Calculated properties

PBEsol ΔSCF on r²SCAN+rVV10 geometries predicts that an I atom (bonded to 3 Rh of the surface) of reacted HI (split into I (on Rh) and H (on Rh)) on clean (111) surface of rhodium (adsorbed at an areal density of 1.01/nm²) (remark: its lab check passed, but had no case like this; other products may be lower) has a core-level I 3d5/2 binding energy (from the Fermi level, calibrated to one measured line) of 619.79 eV.